DFT results

DFT-HSE06 predicts that neutral antisite Zn on the Al sublattice (Zn_Al) in monoclinic CaZnAl in C2/m, no. 12 (vs. pure elements, 36 atoms/cell) (remark: doubtful: it includes the strain energy of another functional's geometry) has a formation enthalpy of 0.1 eV.

SevenNet-l3i5 (machine-learned potential) gives the neutral F self-interstitial (F_i) in rhombohedral NaBiF6 in R-3, no. 148 (vs. pure elements, 32 atoms/cell) a formation enthalpy of 0.5 eV.

OFR2 predicts that a neutral Pd vacancy (V_Pd) (site 1 of 3) in monoclinic PtPd3Ni4Si8 in Pm, no. 6 (vs. pure elements, 32 atoms/cell) (remark: doubtful: it includes the strain energy of another functional's geometry) has a formation enthalpy of 2.4 eV.

DFT-PBEsol gives a neutral Se vacancy (V_Se) (next to 4 Zn) in orthorhombic Hg3Zn3Se2Te4 in Pmm2, no. 25 (vs. pure elements, 24 atoms/cell) a formation enthalpy of 3.2 eV.

DFT (LDA) predicts that a neutral Al vacancy (V_Al) (next to 1 Al and 2 Ge) in orthorhombic La2Al2Ge in Cmcm, no. 63 (vs. pure elements, 30 atoms/cell) (remark: doubtful: it includes the strain energy of another functional's geometry) has a formation enthalpy of 2.0 eV.

MS-PBEl predicts that a neutral In vacancy (V_In) (site 1 of 3) in monoclinic In3Ga5As8 in Pm, no. 6 (vs. pure elements, 32 atoms/cell) (remark: doubtful: it includes the strain energy of another functional's geometry) has a formation enthalpy of 2.9 eV.

DFT-HSE06 predicts that a neutral F vacancy (site 1 of 2) in Li2MgCoF6 in R3 (40-atom cell, from the pure elements) (remark: doubtful: it includes the strain energy of another functional's geometry) has a formation enthalpy of 6.6 eV.

r2SCAN+SOC gives neutral C at an interstitial site (C_i) in rhombohedral ScZr4Se8 in R-3m, no. 166 (vs. pure elements, 26 atoms/cell) (remark: doubtful: it includes the strain energy of another functional's geometry) a formation enthalpy of 2.2 eV.

DFT-HSE06 predicts that a neutral La vacancy (V_La) (site 2 of 2) in monoclinic La2ScZrAs4 in P2/m, no. 10 (vs. pure elements, 32 atoms/cell) (remark: doubtful: it includes the strain energy of another functional's geometry) has a formation enthalpy of 4.8 eV.

DFT-r2SCAN predicts that a neutral Si vacancy (V_Si) in triclinic Sc2Co2Si in P-1, no. 2 (vs. pure elements, 30 atoms/cell) has a formation enthalpy of 3.8 eV.

DFT-PBEsol predicts that a neutral P vacancy (site 3 of 3) in In4P3Sb in R3m (32-atom cell, from the pure elements) has a formation enthalpy of 1.5 eV.

rev-vdW-DF2 gives neutral antisite Si on the Sn sublattice (Si_Sn) (site 4 of 5) in monoclinic Si6GeSn5 in Cm, no. 8 (vs. pure elements, 36 atoms/cell) a formation enthalpy of -0.2 eV.

DFT-PBEsol gives a neutral Sn-on-Ge antisite (site 2 of 6) in SnGe3 in P3m1 (32-atom cell, Sn-rich) a formation enthalpy of 0.2 eV.

PET-MAD-S 1.6 (machine-learned potential) predicts that a neutral Zr vacancy (V_Zr) in hexagonal Hf3ZrN4 in P-6m2, no. 187 (vs. pure elements, 32 atoms/cell) has a formation enthalpy of 4.1 eV.

OFR2 predicts that a neutral In vacancy in Y3IrPdAgIn3 in P3 (27-atom cell, from the pure elements) (remark: doubtful: it includes the strain energy of another functional's geometry) has a formation enthalpy of 1.5 eV.

vdW-DF3-opt2 predicts that the neutral Ag self-interstitial (Ag_i) in tetragonal AgBiOSe in P4/nmm, no. 129 (vs. pure elements, 32 atoms/cell) (remark: doubtful: it includes the strain energy of another functional's geometry) has a formation enthalpy of 1.7 eV.